The (0001) surface of Na3ScBr6 in P-31c (6.5 Å film) was studied in PBEsol, where its mean distance to the nearest neighbour equals 2.694 Å, its distance between the film's outermost nuclei equals 3.991 Å and its shortest distance between two atoms equals 2.643 Å. Within HSE06, the (010) surface plane of Zn2CaRb2S4 in #12 (7.9 Å slab) is found to have a mean distance to the nearest neighbour of 2.522 Å, a distance between the film's outermost nuclei of 6.322 Å and a shortest distance between two atoms of 2.150 Å. The (100) surface plane of InCuMg2S4 in #121 (8.4 Å slab) was studied in HSE06, where its mean distance to the nearest neighbour equals 2.386 Å, its distance between the film's outermost nuclei equals 8.262 Å and its shortest distance between two atoms equals 2.132 Å. Within PBEsol, the (001) surface plane of BiSn2Ag in #63 (17.1 Å slab) is found to have a mean distance to the nearest neighbour of 2.926 Å, a distance between the film's outermost nuclei of 15.47 Å and a shortest distance between two atoms of 2.817 Å. Within r2SCAN, the (100) surface of Mg4Bi2N in I4/mmm (8.7 Å film) is found to have a mean distance to the nearest neighbour of 2.388 Å, a distance between the film's outermost nuclei of 6.948 Å and a shortest distance between two atoms of 2.102 Å. Within r2SCAN, the (101) surface plane of Ni4LaSi2 in #140 (5.1 Å slab) is found to have a mean distance to the nearest neighbour of 2.352 Å, a distance between the film's outermost nuclei of 4.366 Å and a shortest distance between two atoms of 2.266 Å. Within r2SCAN, the (010) surface plane of In3AuSr2 in #8 (7.3 Å slab) is found to have a mean distance to the nearest neighbour of 3.031 Å, a distance between the film's outermost nuclei of 5.426 Å and a shortest distance between two atoms of 2.805 Å. The (100) surface plane of Ga2IrTi5 in #139 (4.5 Å slab) was studied in r2SCAN, where its mean distance to the nearest neighbour equals 2.596 Å, its distance between the film's outermost nuclei equals 2.958 Å and its shortest distance between two atoms equals 2.432 Å. A (001) film of Ba3Ag2Sn2 (about 8 Å thick (on the ordered crystal's own axes), with In for the outermost Sn) was studied in PBEsol, where its mean distance to the nearest neighbour equals 3.012 Å, its height between the outermost atoms equals 5.625 Å and its distance from a replaced site to the nearest atom of the rest of the film equals 2.732 Å. Within PBEsol, a thin (001)-oriented layer of Ta3Hf2 (~9 Å thick ({433} of the parent cubic lattice), outermost Hf replaced by Sc) is found to have a mean distance to the nearest neighbour of 2.740 Å, a height between the outermost atoms of 8.165 Å and a distance from a replaced site to the nearest atom of the rest of the film of 2.883 Å. Within r2SCAN, the (100) surface plane of GaZn2Ti3 in #65 (5.9 Å slab) is found to have a mean distance to the nearest neighbour of 2.718 Å, a distance between the film's outermost nuclei of 4.053 Å and a shortest distance between two atoms of 2.706 Å. The (100) surface plane of SnAgPd4 in #12 (8.4 Å slab) was studied in r2SCAN, where its mean distance to the nearest neighbour equals 2.737 Å, its distance between the film's outermost nuclei equals 6.882 Å and its shortest distance between two atoms equals 2.725 Å. Within r2SCAN, the (100) surface plane of SnIn2Rh2 in #127 (3.5 Å slab) is found to have a mean distance to the nearest neighbour of 2.563 Å, a distance between the film's outermost nuclei of 2.521 Å and a shortest distance between two atoms of 2.464 Å. The (100) surface plane of ZnHg3Te4 in #121 (9.6 Å slab) was studied in r2SCAN, where its mean distance to the nearest neighbour equals 2.829 Å, its distance between the film's outermost nuclei equals 10.24 Å and its shortest distance between two atoms equals 2.661 Å. Within r2SCAN, the (110) surface plane of AuSn in #221 (9.9 Å slab) is found to have a mean distance to the nearest neighbour of 2.956 Å, a distance between the film's outermost nuclei of 7.442 Å and a shortest distance between two atoms of 2.926 Å. The (110) surface of CsVSe3 in C2221 (6.5 Å film) was studied in r2SCAN, where its mean distance to the nearest neighbour equals 2.593 Å, its distance between the film's outermost nuclei equals 4.014 Å and its shortest distance between two atoms equals 2.290 Å. Within HSE06, the (010) surface plane of GaInAs2 in #26 (14.4 Å slab) is found to have a mean distance to the nearest neighbour of 2.515 Å, a distance between the film's outermost nuclei of 12.45 Å and a shortest distance between two atoms of 2.483 Å. The (010) surface of Ag2GeS2Te in Imm2 (5.9 Å film) was studied in HSE06, where its mean distance to the nearest neighbour equals 2.356 Å, its distance between the film's outermost nuclei equals 3.884 Å and its shortest distance between two atoms equals 2.181 Å. Within HSE06, the (100) surface plane of GaB2P3 in #44 (10.1 Å slab) is found to have a mean distance to the nearest neighbour of 2.014 Å, a distance between the film's outermost nuclei of 9.039 Å and a shortest distance between two atoms of 1.925 Å. Within r2SCAN, the (101) surface plane of ZnSr4 in #87 (3.7 Å slab) is found to have a mean distance to the nearest neighbour of 3.156 Å, a distance between the film's outermost nuclei of 3.009 Å and a shortest distance between two atoms of 3.090 Å. The (100) surface plane of RhTi2Si2 in #127 (6.1 Å slab) was studied in r2SCAN, where its mean distance to the nearest neighbour equals 2.452 Å, its distance between the film's outermost nuclei equals 5.066 Å and its shortest distance between two atoms equals 2.321 Å. Within r2SCAN, the (100) surface plane of Nb2TaSi2 in #127 (6.7 Å slab) is found to have a mean distance to the nearest neighbour of 2.538 Å, a distance between the film's outermost nuclei of 5.217 Å and a shortest distance between two atoms of 2.454 Å. The (010) surface plane of Al2SrBa2As4 in #12 (4.2 Å slab) was studied in HSE06, where its mean distance to the nearest neighbour equals 2.596 Å, its distance between the film's outermost nuclei equals 4.060 Å and its shortest distance between two atoms equals 2.303 Å. The (10-10) surface plane of Ni3Co3V in #176 (11.4 Å slab) was studied in r2SCAN (remark: doubtful), where its mean distance to the nearest neighbour equals 2.447 Å, its distance between the film's outermost nuclei equals 10.79 Å and its shortest distance between two atoms equals 2.432 Å. Within r2SCAN, the (100) surface of BaPtSi3 in I4mm (8.8 Å film) is found to have a mean distance to the nearest neighbour of 2.608 Å, a distance between the film's outermost nuclei of 7.078 Å and a shortest distance between two atoms of 2.353 Å. Within r2SCAN, the (10-11) surface plane of Cr6Ti7 in #166 (4.1 Å slab) is found to have a mean distance to the nearest neighbour of 2.342 Å, a distance between the film's outermost nuclei of 3.585 Å and a shortest distance between two atoms of 2.059 Å. Within r2SCAN, the (110) surface plane of CuMoTiHf in #99 (4.6 Å slab) is found to have a mean distance to the nearest neighbour of 2.528 Å, a distance between the film's outermost nuclei of 2.352 Å and a shortest distance between two atoms of 2.457 Å. The (100) surface of HfIr2In in I4/mmm (4.3 Å film) was studied in r2SCAN, where its mean distance to the nearest neighbour equals 2.634 Å, its distance between the film's outermost nuclei equals 2.991 Å and its shortest distance between two atoms equals 2.569 Å. Within r2SCAN, the (110) surface plane of CuRh5 in #12 (6.8 Å slab) is found to have a mean distance to the nearest neighbour of 2.551 Å, a distance between the film's outermost nuclei of 5.422 Å and a shortest distance between two atoms of 2.527 Å. The (110) surface plane of ZrMgN2 in #141 (4.7 Å slab) was studied in HSE06, where its mean distance to the nearest neighbour equals 2.117 Å, its distance between the film's outermost nuclei equals 3.048 Å and its shortest distance between two atoms equals 2.075 Å. The (001) surface plane of NiTi3 in #63 (8.2 Å slab) was studied in r2SCAN, where its mean distance to the nearest neighbour equals 2.450 Å, its distance between the film's outermost nuclei equals 6.094 Å and its shortest distance between two atoms equals 2.355 Å. The (110) surface plane of Ag2MgCa3 in #123 (10.3 Å slab) was studied in r2SCAN, where its mean distance to the nearest neighbour equals 3.090 Å, its distance between the film's outermost nuclei equals 7.982 Å and its shortest distance between two atoms equals 2.985 Å.